Computed values

r²SCAN predicts that Zn9Pt2Sr [I4_1/amd] has an absorptive part of the interband relative permittivity at 3 eV of 12 and an absorptive part of the interband relative permittivity at 5 eV of 4.9.
r²SCAN predicts that Ba4CaIr3O12 [C2/m] has a density of states at the Fermi level with spin-orbit coupling of 0.40 per eV per atom.